When a Zn atom (with a share of the trapped electrons; neighbours O at 1.97, 1.99 and 2.17 Å; nearest metal Ga at 2.66 Å; 1.49 Å from the defect) at an O vacancy (charge 0; the missing O was bonded to 1 Ga and 2 Zn; nearest metals Zn at 1.5 Å, Ga at 1.7 Å, Zn at 1.9 Å, Zn at 3.2 Å and Zn at 3.5 Å) in melt-quenched amorphous InGaZnO4 (quench rate 3 K/ps) is calculated with r2SCAN (remark: such values missed their lab check; a learned potential made the glass), the ⁶⁷Zn NQCC (C_Q) is 13.6 MHz and the quadrupolar asymmetry parameter η_Q is 0.48.

When a Zn atom (bonded to 3 O; to 4 O without the defect; 2.79 Å from the defect) at an O vacancy holding two H (charge 0; as two H on metals; the missing O was bonded to 4 Zn; nearest metals Zn at 1.7 Å, Zn at 1.8 Å, Zn at 2.8 Å, Zn at 2.9 Å and Zn at 3.7 Å) in a-Ga-Zn-O (cation ratio Ga:Zn = 1:5) is calculated with r2SCAN (remark: such values missed their lab check; a learned potential made the glass), the ⁶⁷Zn NQCC (C_Q) is 56.4 MHz and the quadrupolar asymmetry parameter η_Q is 0.16.

When a Zn atom (bonded to 4 O at 1.89 to 2.06 Å) in amorphous InGaZnO_x (In/Ga/Zn molar ratio 1/3/2) (quenched, defect-free, sample ID 2) is calculated with r2SCAN with semicore states (remark: such values missed their lab check; a learned potential made the glass), the ⁶⁷Zn NQCC (C_Q) is -20.5 MHz.

When a Zn atom (bonded to 4 O; 3.58 Å from the defect) at interstitial H (charge -1; as H on metal; nearest metals Ga at 1.6 Å, In at 2.2 Å, Zn at 3.2 Å, Zn at 3.3 Å and Zn at 3.3 Å) in amorphous InGaZnO_x (In/Ga/Zn molar ratio 3/1/2) is calculated with r2SCAN (remark: such values missed their lab check; a learned potential made the glass; usually not the lowest form at this charge), the ⁶⁷Zn NQCC (C_Q) is -27.2 MHz and the quadrupolar asymmetry parameter η_Q is 0.34.

When a Zn atom (bonded to 4 O at 1.94 to 2.05 Å) in amorphous InGaZnO_x (In/Ga/Zn molar ratio 1/3/6) (quenched, defect-free, sample ID 4) is calculated with r2SCAN (remark: such values missed their lab check; a learned potential made the glass), the ⁶⁷Zn NQCC (C_Q) is 17.2 MHz and the quadrupolar asymmetry parameter η_Q is 0.55.

We ran HSE06 on r2SCAN geometries on a Zn atom (bonded to 4 O; 3.42 Å from the defect) at an O vacancy holding one H (charge +1; as H on metal; the missing O was bonded to 2 In and 2 Zn; nearest metals Zn at 2.2 Å, In at 2.2 Å, Zn at 2.6 Å, Zn at 2.6 Å and In at 2.7 Å) in amorphous InGaZnO_x (In/Ga/Zn molar ratio 5/1/6) (remark: such values missed their lab check; a learned potential made the glass) and found that its ⁶⁷Zn NQCC (C_Q) is -13.4 MHz.

We ran r2SCAN on a Zn atom (bonded to 4 O; 3.66 Å from the defect) at an O vacancy holding one H (charge +1; as H on metal; the missing O was bonded to 1 Ga and 2 Zn; nearest metals Zn at 1.9 Å, Ga at 1.9 Å, Zn at 2.3 Å, Zn at 3.5 Å and In at 3.6 Å) in amorphous InGaZnO_x (In/Ga/Zn molar ratio 1/1/4) (remark: such values missed their lab check; a learned potential made the glass) and found that its ⁶⁷Zn NQCC (C_Q) is -12.5 MHz and its quadrupolar asymmetry parameter η_Q is 0.12.

We ran r2SCAN on a Zn atom (bonded to 5 O; to 4 O without the defect; 3.47 Å from the defect) at an O vacancy (charge 0; the missing O was bonded to 4 In; nearest metals In at 1.7 Å, In at 1.9 Å, In at 2.1 Å, In at 2.6 Å and Zn at 3.2 Å) in amorphous InGaZnO_x (In/Ga/Zn molar ratio 5/1/3) (remark: such values missed their lab check; a learned potential made the glass; it may ionize in a larger cell) and found that its ⁶⁷Zn NQCC (C_Q) is 35.0 MHz and its quadrupolar asymmetry parameter η_Q is 0.46.